First-principles data

| formula | case | method | remark | result |
|---|---|---|---|---|
| SiO2 on Si(001) (model 3) | Si dangling bond (backed by three Si, a centre of the Pb family) with Sb in place of the Si near the interface, 0.9 Å into the Si from interface 1 | HISS | one site in one model; not checked against measurements | passivation reaction energy (negative if exothermic) exchanging atoms with rhombohedral Sb and Si (Fermi level at mid-gap of Si) -1.00 eV |
| SiO$_2$/Si$_{0.75}$Ge$_{0.25}$(110) strained to Si | Si dangling bond (backed by three Si, a centre of the Pb family) with Sb in place of the Si near the interface, d$_{int}$ = 0.8 Å (in Si$_{0.75}$Ge$_{0.25}$, from interface #2) | HISS | one site in one model; not checked against measurements | passivation reaction energy (negative if exothermic) exchanging atoms with rhombohedral Sb and Si (Fermi level at mid-gap of Si0.75Ge0.25) -0.79 eV |